First-principles data

At the GFN1-xTB (tight binding) level, Nb1 S2 Se2 W1 in No. 187 (2 + 2 superlattice) (remark: doubtful: it relaxed to a cell whose proportions differ from the given one's by over 8%) shows an electronic density of states near the Fermi level (within about 0.4 eV) of 0.637 states/eV per atom and an ω_max(Γ) of the simulation cell of 349.8 cm-1. According to PET-OMat-S (machine-learned potential), Co2 Si2 Zr1 in No. 139 has a mean atomic volume of 14 A^3/atom. At the r²SCAN level, Ga2 K2 O2 S1 Te1 in No. 25 (3 + 3 superlattice) shows a mass per unit volume of 3.691 g/cm³, a mean nearest-neighbour distance of 2.235 Å, a lattice parameter a of 3.351 Å, a unit cell dimension b of 3.991 Å, a lattice constant c of 41.32 Å and a mean separation ⟨d⟩ between tellurium and its 2 closest neighbors of 2.645 Å. According to PET-OMAD-S (machine-learned potential), Ag1 Cu1 P2 Rb4 in No. 12 (1 + 1 superlattice) has a mean atomic volume of 29 A^3/atom.